At the r2SCAN meta-GGA level, Hf4N5Nb (No. 166) shows a density of electronic states g(E) within roughly 0.2 eV on either side of the Fermi level of 0.293 states/eV per atom.
At the WC level, PdAu (Pm-3m) shows a density of electronic states g(E) within roughly 0.2 eV on either side of the Fermi level of 0.636 states/eV per atom, an average Fermi velocity of 4.715 10⁵ m/s, an arithmetic mean of the Voigt and Reuss shear moduli of 41.88 GPa, a Young's modulus (Voigt–Reuss–Hill average) of 116.8 GPa, a C11 of 194.8 GPa and a C12 of 177.4 GPa.
At the DFT (PBEsol) level, AlB2-type B2Ta (+2.25% [11-20]/[1-100] shear strain) shows a density of electronic states g(E) within roughly 0.2 eV on either side of the Fermi level of 0.340 states/eV per atom and an average Fermi velocity of 8.556 10⁵ m/s.
At the TPSS level, AlC2Nb (No. 123) shows a density of electronic states g(E) within roughly 0.2 eV on either side of the Fermi level of 0.231 states/eV per atom and an average Fermi velocity of 4.822 10⁵ m/s.
At the DFT (PBEsol) level, AgCu2Al (F-43m) shows a density of electronic states g(E) within roughly 0.2 eV on either side of the Fermi level of 0.265 states/eV per atom, an average Fermi velocity of 12.35 10⁵ m/s, a C11 of 137.8 GPa, a C12 of 138.8 GPa and a C44 of 80.83 GPa.
According to MS2, MoW (No. 40) has a density of electronic states g(E) within roughly 0.2 eV on either side of the Fermi level of 0.452 states/eV per atom.
According to DFT (PBE), C4Nb3Ti3 (No. 164) (pressurized to 2.5 GPa) has a density of electronic states g(E) within roughly 0.2 eV on either side of the Fermi level of 0.454 states/eV per atom.
According to GFN1-xTB (tight binding), CSi2 (P-3m1) (-0.75% uniaxial strain along [11-20]) (remark: doubtful: it relaxed to a cell whose proportions differ from the given one's by over 8%) has a density of electronic states g(E) within roughly 0.2 eV on either side of the Fermi level of 0.167 states/eV per atom, an E_strain of 0.532 meV/atom and a longitudinal stress in uniaxial tension (+) or compression (−) of -1.351 GPa.
According to DFT-LDA, Na3Sb (No. 25) (in the Ag3Sb lattice) (remark: doubtful) has a density of electronic states g(E) within roughly 0.2 eV on either side of the Fermi level of 0.240 states/eV per atom.
According to DFT (PBEsol), Li2NbO6Os (No. 146) (+2.4% biaxial strain parallel to (0001)) has a density of electronic states g(E) within roughly 0.2 eV on either side of the Fermi level of 0.551 states/eV per atom.
At the DFT-LDA level, SSe3TaW (No. 156) (ε_[11-20] = -1%, uniaxial) shows a density of electronic states g(E) within roughly 0.2 eV on either side of the Fermi level of 0.451 states/eV per atom.
According to DFT-LDA, BCCr (No. 187) has a density of electronic states g(E) within roughly 0.2 eV on either side of the Fermi level of 0.705 states/eV per atom and an average Fermi velocity of 3.600 10⁵ m/s.